Calculated properties

Task: estimate the r2SCAN+rVV10 shifted to the HSE06 gap result for C11H24N2O4 (space group P1).
Answer: refractive index n (λ → ∞) 1.58, optical dielectric constant 2.48, refractive index n (λ = 589 nm) 1.59, Δn (long-wavelength limit) 0.091, birefringence Δn at 589 nm 0.097 and Abbe number 69

Task: estimate the r2SCAN+U shifted to the HSE06 gap result for NaCo2(SeO4)2(OH)·H2O (space group Cm).
Answer: refractive index n (λ → ∞) 1.76, optical dielectric constant 3.09, refractive index n (λ = 589 nm) 1.78, Δn (long-wavelength limit) 0.055, birefringence Δn at 589 nm 0.058 and Abbe number 43

Q: What does r2SCAN+rVV10 shifted to the HSE06 gap give for C10H15ClN4O2S (space group P-1)?
A: The refractive index n (λ → ∞) is 1.87, the optical dielectric constant is 3.51, the refractive index n (λ = 589 nm) is 2.00, the Δn (long-wavelength limit) is 0.527, the birefringence Δn at 589 nm is 0.701 and the Abbe number is 6.6.

Task: estimate the r2SCAN shifted to the HSE06 gap result for Pr2SiO4(CN2) (space group P-1).
Answer: refractive index n (λ → ∞) 1.92, optical dielectric constant 3.69, refractive index n (λ = 589 nm) 1.96, Δn (long-wavelength limit) 0.287, birefringence Δn at 589 nm 0.315 and Abbe number 37

Task: estimate the r2SCAN shifted to the HSE06 gap result for AgCuHgF6 (space group P42nm).
Answer: refractive index n (λ → ∞) 3.11, optical dielectric constant 9.65, refractive index n (λ = 589 nm) 1.07, Δn (long-wavelength limit) 0.605, birefringence Δn at 589 nm 0.240 and optical absorption edge at 1 μm⁻¹ (direct transitions only) 0.79 eV

Task: estimate the r2SCAN shifted to the HSE06 gap result for Li2TaN2F (space group Pmmn).
Answer: refractive index n (λ → ∞) 2.44, optical dielectric constant 5.96, refractive index n (λ = 589 nm) 2.60, Δn (long-wavelength limit) 0.387, birefringence Δn at 589 nm 0.476 and Abbe number 10

Q: What does r2SCAN+rVV10 shifted to the HSE06 gap give for C12H12O6P2 (space group P21/c)?
A: The refractive index n (λ → ∞) is 1.84, the optical dielectric constant is 3.38, the refractive index n (λ = 589 nm) is 1.91, the Δn (long-wavelength limit) is 0.428, the birefringence Δn at 589 nm is 0.533 and the Abbe number is 15.

Q: What does r2SCAN shifted to the HSE06 gap give for NaAgAs2O6 (space group C2/c)?
A: The refractive index n (λ → ∞) is 1.78, the optical dielectric constant is 3.17, the refractive index n (λ = 589 nm) is 1.81, the Δn (long-wavelength limit) is 0.055, the birefringence Δn at 589 nm is 0.054 and the Abbe number is 32.

Q: What does r2SCAN+U shifted to the HSE06 gap give for Zn3Fe4Mo6O24 (space group P-1)?
A: The refractive index n (λ → ∞) is 2.16, the optical dielectric constant is 4.67, the refractive index n (λ = 589 nm) is 2.44, the Δn (long-wavelength limit) is 0.084, the birefringence Δn at 589 nm is 0.220 and the optical absorption edge at 1 μm⁻¹ (direct transitions only) is 1.93 eV.

Q: What does r2SCAN shifted to the HSE06 gap give for Ca3N2 (space group C2/m)?
A: The refractive index n (λ → ∞) is 2.32, the optical dielectric constant is 5.40, the refractive index n (λ = 589 nm) is 2.50, the Δn (long-wavelength limit) is 0.072, the birefringence Δn at 589 nm is 0.089 and the optical absorption edge at 1 μm⁻¹ (direct transitions only) is 2.93 eV.

Task: estimate the r2SCAN shifted to the HSE06 gap result for FrHg3F7 (space group C2/m).
Answer: refractive index n (λ → ∞) 1.75, optical dielectric constant 3.05, refractive index n (λ = 589 nm) 1.78, Δn (long-wavelength limit) 0.031, birefringence Δn at 589 nm 0.039 and Abbe number 26

Q: What does r2SCAN+rVV10 shifted to the HSE06 gap give for GaCl (space group C2/m)?
A: The refractive index n (λ → ∞) is 2.57, the optical dielectric constant is 6.63, the refractive index n (λ = 589 nm) is 2.26, the Δn (long-wavelength limit) is 1.436, the birefringence Δn at 589 nm is 0.944 and the optical absorption edge at 1 μm⁻¹ (direct transitions only) is 1.33 eV.

Task: estimate the r2SCAN+rVV10 shifted to the HSE06 gap result for NbClF8 (space group Pcca).
Answer: refractive index n (λ → ∞) 1.61, optical dielectric constant 2.60, refractive index n (λ = 589 nm) 1.63, Δn (long-wavelength limit) 0.095, birefringence Δn at 589 nm 0.100 and Abbe number 43

Task: estimate the r2SCAN+rVV10 shifted to the HSE06 gap result for C12H20N12Na2NiO18 (space group P-1).
Answer: refractive index n (λ → ∞) 1.61, optical dielectric constant 2.59, refractive index n (λ = 589 nm) 1.63, Δn (long-wavelength limit) 0.262, birefringence Δn at 589 nm 0.273 and Abbe number 63

Task: estimate the r2SCAN shifted to the HSE06 gap result for Rb3(O2)F2 (space group Immm).
Answer: refractive index n (λ → ∞) 1.45, optical dielectric constant 2.09, refractive index n (λ = 589 nm) 1.45, Δn (long-wavelength limit) 0.087, birefringence Δn at 589 nm 0.093 and Abbe number 65

Q: What does r2SCAN shifted to the HSE06 gap give for Ti3O5(SeO3) (space group P1)?
A: The refractive index n (λ → ∞) is 2.13, the optical dielectric constant is 4.53, the refractive index n (λ = 589 nm) is 2.20, the Δn (long-wavelength limit) is 0.184, the birefringence Δn at 589 nm is 0.207 and the Abbe number is 21.